the aqueous cleavage of the Si-O bond of SiF3-OSiH3 (a cluster model of SiO2) by HF, 1 further explicit water, etchant at 1 mol/L, associative path | r2SCAN-D4/SMD//B3LYP-D4 (remark: this method missed its lab check; no saddle was found, so a constrained structure stands in for it) | relative Gibbs energy of TS3 (Si-O scission, 25 °C, separated reactants = 0): 31.4 kJ/mol